DFT results

r2SCAN+U gives LiAgFeF6 [C2] an energy above the convex hull of competing phases of 81 meV per atom.
vdW-DF-cx predicts that magnesium hydroxide [Fdd2] has an energy above the convex hull of competing phases of 33 meV per atom.
r2SCAN predicts that Li10Ge5IrO18 [P1] has an energy above the convex hull of competing phases of 40 meV per atom.
r2SCAN gives TlAlTe2 [I4/mcm] an energy above the convex hull of competing phases of -84 meV per atom.
r2SCAN+U predicts that Ag3Ni2F7 [Cm] has an energy above the convex hull of competing phases of 12 meV per atom.
PBE gives beryllium silicon nitride [P-4m2] an energy above the convex hull of competing phases of 8 meV per atom.
r2SCAN predicts that MnIn2GaO6 [R3m] has an energy above the convex hull of competing phases of 21 meV per atom.
r2SCAN+rVV10 predicts that Tl4TbTe5 [R-3m] has an energy above the convex hull of competing phases of 59 meV per atom and a DOS at EF of 0.41 per eV per atom.
r2SCAN predicts that BaSrPI [R-3m] has an energy above the convex hull of competing phases of 7 meV per atom.
r2SCAN+D4 gives Te18Cl2 [C2] an energy above the convex hull of competing phases of 32 meV per atom.
r2SCAN+rVV10 predicts that CuCl4 [P21/c] has an energy above the convex hull of competing phases of 44 meV per atom.
r2SCAN gives RbAgO2 [Pmmm] an energy above the convex hull of competing phases of 17 meV per atom.
r2SCAN predicts that cesium dititanate [R32] has an energy above the convex hull of competing phases of 30 meV per atom.
r2SCAN gives NaAg2RhF6 [Fm-3m] an energy above the convex hull of competing phases of 70 meV per atom.
r2SCAN+D4 predicts that ordered AuTe0.5S0.5 [Pmn21] has an energy above the convex hull of competing phases of 33 meV per atom.
r2SCAN gives BaFe2N2 [I4/mmm] an energy above the convex hull of competing phases of 115 meV per atom and a DOS at EF of 0.18 per eV per atom.
r2SCAN+U+rVV10 gives V2O3F [Imma] an energy above the convex hull of competing phases of -1 meV per atom.
r2SCAN predicts that Na8Fe3S8 [C2] has an energy above the convex hull of competing phases of 22 meV per atom.
r2SCAN predicts that Fe3Zn [Pm-3m] has an energy above the convex hull of competing phases of 25 meV per atom and a DOS at EF of 0.67 per eV per atom.
r2SCAN predicts that Ac2Ti2As2O3 [I4/mmm] has an energy above the convex hull of competing phases of 4 meV per atom and a DOS at EF of 0.21 per eV per atom.
r2SCAN gives Ti3Co4Ge2Si [P3m1] an energy above the convex hull of competing phases of 55 meV per atom.
r2SCAN gives ordered Na0.5Li0.5SbO2 [P-1] an energy above the convex hull of competing phases of 40 meV per atom.
r2SCAN+D4 predicts that S2O2Cl5 [R3] has an energy above the convex hull of competing phases of 105 meV per atom.
r2SCAN predicts that lithium hexafluoroaluminate [R3] has an energy above the convex hull of competing phases of -21 meV per atom.
r2SCAN predicts that Pr10Si6O20(CN2)N4 [P1] has an energy above the convex hull of competing phases of 35 meV per atom.
r2SCAN+U+rVV10 gives Mn2ZrW2I14 [C2] an energy above the convex hull of competing phases of 48 meV per atom.
r2SCAN+U gives MgNiO(OH)F [P3m1] an energy above the convex hull of competing phases of 30 meV per atom.
r2SCAN predicts that La3C14 [C2/m] has an energy above the convex hull of competing phases of 8 meV per atom.
r2SCAN predicts that Cs3CoS3 [C2/c] has an energy above the convex hull of competing phases of 6 meV per atom.
r2SCAN predicts that U4BC3 [C2/m] has an energy above the convex hull of competing phases of 11 meV per atom and a DOS at EF of 0.98 per eV per atom.
r2SCAN predicts that MgIO4(IO3) [C2] has an energy above the convex hull of competing phases of 114 meV per atom.
r2SCAN+U+rVV10 predicts that Ca2MoCl6 [Pmma] has an energy above the convex hull of competing phases of 134 meV per atom.